DFT results

Sc2SeSF2 (P21/m), 4 + 4 superlattice; PBEsol (remark: doubtful: the gap is so narrow that the bands may be inverted); mean electron effective mass 0.47 m_e
Ni-Hg-Ga compound Ni3HgGa2 (P4/mmm, no. 123); PBEsol; formation energy -0.27 eV/atom